Calculated properties

Calculations on ZrO2 (polar orthorhombic Pca2₁) doped with Ca on 3.12% of the cation sublattice and charge-balanced by vacancies on 1.56% of O sites (0% biaxial strain relative to the polar phase's (001) plane, lowest-energy orientation for this phase, one Zr31CaO63 SQS cell) with r²SCAN (remark: not checked against measurements) yield a shortest edge of the pseudocubic cell of 5.076 Å, a middle edge of the pseudocubic cell of 5.117 Å and a longest edge of the pseudocubic cell of 5.288 Å.
Calculations on O-deficient, Ba-doped monoclinic ZrO2 (P21/c), 6.25% of cation sites holding Ba and 3.12% of O sites empty for charge neutrality (-2% biaxial strain relative to the polar phase's (111) plane, lowest-energy orientation for this phase, one Zr30Ba2O62 SQS cell) with r²SCAN (remark: not checked against measurements) yield a shortest edge of the pseudocubic cell of 5.162 Å, a middle edge of the pseudocubic cell of 5.166 Å and a longest edge of the pseudocubic cell of 5.400 Å.